## VNi3 (Pmmn), (100) surface, 6.1 Å film
DFT (PBEsol) results
work function φ: 5.07 eV

## Sr2HfPtO6 (C2/m), neutral O interstitial, 30-atom cell, from the pure elements
SevenNet-0 (machine-learned potential) results
formation energy E$_f$: 1.27 eV